Computed values

formula  symmetry  system  method  remark  result
HfF4(100)  -  ligand transfer F* + SiBr4 → Br* + SiFBr3, which hands Br to a top Hf atom (originally bonded to 6 F), periodic surface cell, 1.52 nm² in area  rev-vdW-DF2//r²SCAN+rVV10  not checked against measurements; the product has a lower form  reaction energy from the most stable bound state found to the separated products 0.73 eV
reactant-side complex (gas-phase silylation, MoI4 + SiHCl3 → Mo(SiCl3)I3 + HI)  -  2S+1 = 3  ωB97X-D3(BJ)  -  entropy difference ΔS vs. free reactants (298 K, 1 bar) -136.7 J/(mol K); net Hirshfeld charge on the first reactant moiety 0.05 e; net unpaired spin population on the atoms from the first reactant 1.99
clean α-Al2O3(0001) surface  -  Si atom (in Cl3Si; bonded to 3 Cl) of the adsorbed product of the step SiCl3* → SiCl2* + Cl* (earlier: Si2Cl6 dissociates at its bond to SiCl3; SiCl3 = trichlorosilyl), adsorption density 0.73 nm⁻²  HSE06 ΔSCF on r²SCAN+rVV10 geometries  not checked against measurements; the product may have lower forms  Si 2p3/2 core-electron binding energy shift (ΔCEBE) relative to Si bound to 3 Cl and Si in an isolated Si2Cl6 molecule -1.94 eV
wurtzite AlN  P63mc  Sc on Al's site next to Si on Al's site, in its lowest form at each charge  HSE  not checked against measurements  shift of the defect formation energy on -1.5% hydrostatic volume change, q = +1, Fermi level pinned at the valence band maximum 70 meV; shift of the defect formation energy on +1.5% hydrostatic volume change, q = +1, Fermi level pinned at the valence band maximum -67 meV; formation energy at -2% (001) biaxial strain relative to the unstrained crystal, charge state +1, Fermi level at the valence band maximum 50 meV; formation energy at +2% (001) biaxial strain relative to the unstrained crystal, charge state +1, Fermi level at the valence band maximum -54 meV; change in defect formation energy at -1% strain under uniaxial stress along [100] for charge state +1, most favorable orientation, Fermi level at the VBM -5 meV; change in defect formation energy at +1% strain under uniaxial stress along [100] for charge state +1, most favorable orientation, Fermi level at the VBM -24 meV
hexagonal Ti  P63/mmc, hexagonal  freestanding NW (wire axis ∥ [2-1-10], D = 1.16 nm), 18 atoms in one repeat length  r²SCAN  partly reconstructed from the ideal cut; a lower magnetic state may have been missed; magnetic here, unlike the bulk, perhaps spuriously  DOS at EF 0.850 states/(eV atom)
amorphous SiO2 with 4.1 Si-CH3 per nm²  -  one impact of a neutral 15 eV Ar atom, incident along the normal, aimed at a point 0.1 Å from the middle of the widest gap between the top atoms, on a line that passes 1.83 Å from O 1.7 Å below the top and 1.53 Å from O 2.5 Å below the top, slab at 0 K, depths below the host's highest atom, negative above it  r²SCAN molecular dynamics  the total energy wasn't well conserved; one trajectory, not a mean; a learned potential made the glass  kinetic energy (KE) of the bombarding particle after 1.3 fs 15.03 eV; kinetic energy (KE) of the bombarding particle after 8.8 fs 14.96 eV; kinetic energy (KE) of the bombarding particle after 16.3 fs 14.67 eV; kinetic energy (KE) of the bombarding particle after 23.8 fs 13.90 eV; kinetic energy (KE) of the bombarding particle after 32.8 fs 12.05 eV; kinetic energy (KE) of the bombarding particle after 41.8 fs 9.83 eV
bare C54-TiSi2(001)  -  surface Ti atom (bonded to 8 Si, and to Si of the adsorbate; level with the adsorbate-free surface's top heavy atom; one of 2 alike) beside reacted SiCl2 (split into Si (on Si and Ti) and 2 × Cl (on Ti)), coverage 0.64 per nm²  r²SCAN+rVV10  the thin slab distorts; the surface is metastable, as it has a lower form; other products may be lower  smallest bonded Ti–Si distance 2.54 angstrom; longest Ti–Si bond length 2.93 angstrom; surface–adsorbate Ti–Si bond length 2.87 angstrom
am-InGaZnO4 with a surface OH concentration of 6.9 per nm²  -  C atom (bonded to 2 H, C and Zn; one of 2 alike) of intact adsorbed ZnEt2, adsorption density 0.43 nm⁻²  HSE06 ΔSCF on r²SCAN+rVV10 geometries  not checked against measurements; one small patch, and a learned potential made the glass; the surface is metastable, as it has a lower form  C 1s chemical shift relative to C bonded to 2 H, C and Zn in gas-phase Zn(C2H5)2 -1.20 eV
otherwise adsorbate-free GaP(110)  -  reaction Ga(C2H5)2* → GaC2H5* + H* + C2H4(g) (β-hydride elimination; the group's β H atom goes to a surface Ga atom that is three or more bonds from its site) at two bonded surface atoms (Ga-H and P-Ga(C2H5)2), simulation box cross-sectional area: 1.25 nm2  HSE06-D3(BJ)//r²SCAN+rVV10  not checked against measurements  barrier height ΔE‡ 1.41 eV; reverse activation barrier Ea,r with respect to the adsorbed products 0.54 eV; effective activation barrier E_eff (maximum height of any state above any preceding state, desorption included) 1.53 eV
orthorhombic Hf1 O2  Pca21, orthorhombic  O self-interstitial (O(i)), net magnetization 0 μB (q = +2), 1 μB (q = +1), metastable geometry for q = +2  HISS  a lower electronic state was found; one charge is never the lowest (negative U); one vibration describes it poorly; such barriers missed their lab check, and real ones can be far lower  classical hole capture barrier at charge +1 from the configuration coordinate diagram 0.58 eV
heavily doped Si (Fd-3m) with O substituting for 0.781% of the host atoms (3.9×10²⁰ cm⁻³)  -  periodic dopants (q = 0, site sym. mm2), undoped r2SCAN cell, w/o SOC  LAK on r²SCAN geometries  not checked against measurements  impurity potential seen by electrons 0.04 eV from EC at a crystal momentum transfer of 0.58 Å⁻¹ (rms matrix element × V_cell) 76 eV Å³
amorphous oxide of Ga and Zn in the atomic ratio 1:2  -  O atom (bonded to 1 Ga and 3 Zn; 3.02 Å from the defect) at interstitial H (charge +1; as a hydroxyl; nearest metals Zn at 2.4 Å, Ga at 2.4 Å, Zn at 2.5 Å, Zn at 2.7 Å and Ga at 2.9 Å)  HSE06 on r²SCAN geometries  such values missed their lab check; a learned potential made the glass; the sign means little, as η is near 1  ¹⁷O QCC (C_Q) -2.65 MHz